Calculations on MgBaSe2 in Cmcm, No. 63 with r2SCAN+rVV10 yield a calculated dE_g^dir/d ln V of 4.07 eV and a bulk modulus of 42.9 GPa.

With r2SCAN, we obtain for AlInCu2Rh2Ti2 in P-4m2, No. 115 a reflectance (λ = 450 nm) of 46 %, a reflectance (λ = 550 nm) of 49 %, a reflectance (λ = 633 nm) of 52 % and a reflectance (λ = 650 nm) of 53 %.